Simulation summary

Compound, System, Theory, Remark, "Infrared intensity per cell, sum of the two in-plane polarizations [km/mol]"
α-cristobalite SiO2(101) slab bearing 4.9 single silanols (≡Si-OH) per square nanometer of surface, "band of the Si-O stretch of OH bonded to Si (mixed with the bend of OH bonded to Si; motion of the slab's own bonds; the lower in wavenumber of 2 such; one mode per cell) at the reacting site before the step Zr-O-H* + HfCl4 → Zr-O-HfCl3* + HCl (earlier: ZrCl4 binds at O-H and loses Cl as HCl, then H2O replaces the grafted group's Cl with OH, releasing HCl (three times)), 1.6 nm² cell", PBEsol, "not checked against measurements; rough, from few k-points", 210